formula; space group; method; result
CrGeON; P4/nmm; r²SCAN+rVV10; highest spin moment in any atom-centred sphere 1.94 Bohr magnetons
Tl3Zn2VF9; P-3m1; r²SCAN+U; "convex hull distance ΔE_hull 1 meV/atom; volumetric mass density 7.51 g cm⁻³; formation energy per atom including spin-orbit coupling -2.403 eV atom⁻¹"